Computed values

Formula & Symmetry & Case & Functional & Remark & Energy relative to the P3m1 ordering with 33% unlike pairs [meV atom⁻¹] \\
\hline
GaAlN2 & P3m1 & P3m1 order with 17% unlike pairs & revPBE+D3(BJ) & doubtful: it includes the strain energy of another functional's geometry & -1.124 \\
ordered Mg$_{0.5}$Zn$_{0.5}$O & P3m1 & P3m1 site ordering, fraction of unlike pairs = 17% & MS2 & doubtful: it includes the strain energy of another functional's geometry & 2.949 \\
In$_3$P$_2$As & P3m1 & P3m1 site ordering, fraction of unlike pairs = 17% & DFT-LDA & - & -0.081 \\
BiNaTeSe & P3m1 & P3m1 site ordering, fraction of unlike pairs = 17% & MACE-MPA-0 (machine-learned potential) & - & 8.175 \\
Ga$_3$PAs$_2$ & P6$_3$mc & - & GGA-PBEsol & - & -0.005 \\
Zn$_2$CdSe$_3$ & P6$_3$mc & - & GGA-PBE & - & 0.018 \\
ZnCd$_2$Te$_3$ & P3m1 & P3m1 site ordering, fraction of unlike pairs = 17% & r2SCAN meta-GGA & doubtful: it includes the strain energy of another functional's geometry & 0.032 \\
CoZnO2 & P3m1 & P3m1 order with 17% unlike pairs & rigid-ion Morse (force field) & - & 0.036 \\